Computed values

Formula; Case; Theory; Remark; Result
silicon (100)-(2×1) with a single chlorine on each dimer atom; "etch step Cl2(g) → Cl (held as an anion, near the surface but with no covalent bond to it) + Cl (on a further Si and a further Si), with the surface's Si-Si parted (the first reaction of Cl2 near the Si-Si back bond of (*Si)SiCl3; once the site has reacted with 2 Cl2), 1.18 nm² surface cell"; HSE06-D3(BJ)//r2SCAN+rVV10; "not checked against measurements; includes the strain of a crowded layer"; "reactant adsorption energy before reaction (negative means binding) -0.20 eV; reaction energy relative to the separated reactants 0.70 eV"
geminal-silanol-terminated α-quartz SiO2(0001) (9.7 OH nm⁻²); etch step (*O)2SiF2 + CH3F(g) → (*O)SiF3 + *OCH3 (CH3F breaking the Si-O back bond), 1.44 nm² surface cell; rev-vdW-DF2//r2SCAN+rVV10; not checked against measurements; "E_ads of the reactant (negative if bound) -0.41 eV; product energy relative to the separated reactants 1.56 eV; net energy change from non-interacting reactants to product at the preferred site among those tested 0.64 eV"